Computed values

Ba2CuO8P2, slab model of the (001) surface, about 13 Å thick, with Se for the outermost O by hybrid DFT (HSE06) -> net magnetic moment μ 0.08 μB per atom
Cr5Ir in P4/mmm, (110) surface, 6.0 Å film by SOGGA -> net magnetic moment μ 0.00 μB per atom
beta-Cl3CrRb(100) surface, 18.0 Å film by DFT-PBEsol (remark: not the ground state) -> net magnetic moment μ 0.80 μB per atom
RbTiSe2 in C2/c, (001) surface, 5.5 Å film by DFT-PBEsol -> net magnetic moment μ 0.25 μB per atom
Cu2MnRh5(100) surface in I4/mmm, 5.6 Å film by DFT (r2SCAN) -> net magnetic moment μ 0.39 μB per atom
FeIr4Ru4(101) surface in I4/mmm, 3.4 Å film by DFT (r2SCAN) -> net magnetic moment μ 0.85 μB per atom
scheelite-type GdO4V(001) surface, 5.6 Å film by hybrid DFT (HSE06) -> net magnetic moment μ 1.17 μB per atom
B4MnNbTa(010) surface in Imm2, 8.0 Å film by DFT-PBEsol -> net magnetic moment μ 0.27 μB per atom
AlFe3, slab model of the (10-10) surface, about 9 Å thick ({10-10} on the underlying hexagonal axes), with Ni for the outermost Fe by DFT (r2SCAN) -> net magnetic moment μ 1.65 μB per atom
MnIr4 in I4/m, (001) surface, 7.6 Å film by DFT-PBEsol (remark: not the ground state) -> net magnetic moment μ 0.50 μB per atom
Ag3Au2In3NiPd6 in Cm by MS1 -> net magnetic moment μ 0.05 μB per atom
V4Fe5Al in P4/mmm, (110) surface, 4.0 Å film by DFT (r2SCAN) (remark: doubtful) -> net magnetic moment μ 0.33 μB per atom